| Compound | Symmetry | System | Functional | Remark | Pair interaction energy (negative = attractive) [eV] |
|---|---|---|---|---|---|
| V4O9N | P1 | middle pair | HSE06+D3(BJ) | doubtful: it includes the strain energy of another functional's geometry | -3.298 |
| ZnIn6P5As2 | C2 | close pair | GFN1-xTB (tight binding) | - | 0.386 |
| Bi3Sb9Se10Cl2Te6 | P1 | close pair | OFR2 | doubtful: it includes the strain energy of another functional's geometry | -0.140 |
| Li2Ni13Au5 | C2/m | middle pair | HSE06 hybrid DFT | doubtful: it includes the strain energy of another functional's geometry | 3.035 |